First-principles data

At the HSE06-D3(BJ)//r²SCAN+rVV10 with a CCSD(T) cluster correction level, the etch step (*Si)GeHCl2 → *SiH + GeCl2(g) (GeCl2 leaving) on (111) surface of silicon with every outermost atom terminated by a single hydrogen atom (1.15 nm² slab model) (remark: r2SCAN+rVV10 missed its lab check on barriers) shows an activation energy barrier of 1.73 eV and a transition-state energy relative to the adsorbed products of 1.12 eV.
At the RPBE//r²SCAN+rVV10 level, the reaction O-AlMe2* + O → O-AlMe(CH2)* + OH (hydrogen abstraction by a radical; following O-H* + AlMe3 → O-AlMe2* + CH4; the grafted Al is bonded to one O and one OH of the surface) on low-cristobalite SiO2(101) with 4.9 single silanol groups per square nanometre (lateral cell area of 1.63 nm²) (remark: not checked against measurements) shows an activation energy from the adsorbed state of 0.03 eV and a transition-state energy relative to the separated reactants of -0.38 eV.